First-principles data

NiZr$_2$O$_5$ (Pnma, #62) | r2SCAN+U | largest atomic moment: 1.68 μB | magnetisation: 0.00 T | lead of parallel spins over the best other order: -7 meV per magnetic atom
Ba2Ge2Bi (P63/mmc) | r²SCAN | net magnetic moment: 0.00 μB/atom